DFT results

Q: What does MACE-MPA-0 (machine-learned potential) give for Ca₂Ir₄InGe₃ [#115]?
A: The compression modulus is 118 GPa.

Q: What does WC give for Nb₂Co₂SiGe [#115] (uniaxially strained by -2.4% along [001])?
A: The theoretical minimum direct band gap is 1.096 eV.